DFT results

formula & symmetry & case & method & remark & result \\
\hline
cubic tungsten & Im-3m & He bound to a monovacancy, He next to 14 W & PBEsol on rescaled r²SCAN geometries & not checked against measurements & interstitial He–vacancy binding energy without zero-point correction (positive = attractive) 4.63 eV; He–vacancy binding energy (relative to interstitial He, positive for attraction, with r2SCAN ZPE correction) 4.63 eV \\
hexagonal tantalum mononitride & P-6m2 & He bound to the N vacancy, He next to 2 N and 4 Ta & DFT (r2SCAN) & not checked against measurements & interstitial He–vacancy binding energy without zero-point correction (positive = attractive) 1.52 eV; vacancy trapping energy of interstitial helium with zero-point correction (positive when trapping is favorable) 1.60 eV \\
CuAl2 & I4/mcm & He trapped at a vacancy of Cu, He next to 10 Al and 3 Cu, one Al atom moved from its own site to a site of Cu & r²SCAN+rVV10 on rescaled r²SCAN geometries & not checked against measurements & interstitial He–vacancy binding energy without zero-point correction (positive = attractive) 0.58 eV; He–vacancy binding energy (relative to interstitial He, positive for attraction, with r2SCAN ZPE correction) 0.59 eV \\
cubic titanium mononitride & Fm-3m & He bound to the Ti vacancy, He next to 6 N & r²SCAN+rVV10 on rescaled r²SCAN geometries & not checked against measurements & interstitial He–vacancy binding energy without zero-point correction (positive = attractive) 4.02 eV; He–vacancy binding energy (relative to interstitial He, positive for attraction, with r2SCAN ZPE correction) 4.05 eV \\
orthorhombic nickel monosilicide & Pnma & He bound to the Si vacancy, He next to 6 Ni and 4 Si & PBEsol on rescaled r²SCAN geometries & not checked against measurements & interstitial He–vacancy binding energy without zero-point correction (positive = attractive) 2.25 eV; He–vacancy binding energy (relative to interstitial He, positive for attraction, with r2SCAN ZPE correction) 2.31 eV \\